* monoclinic BiAuO2 (space group C2/m): r2SCAN, of the electrons alone, at long wavelengths refractive index n 2.627, birefringence 0.272
* tetragonal BaAc2PtO5 (space group P4/mbm), element: Ba: PBEsol, harmonic 1D u_rms (Ba, 298 K, PBEsol) 0.137 Å
* KZnScTe3 (space group Amm2): DFT-r2SCAN ρ 4.54 g/cc, energy of cohesion 3.35 eV/atom
* K2SiF6 (space group P-3m1): HSE06, on the structure from r2SCAN HSE06 electronic dielectric constant 1.92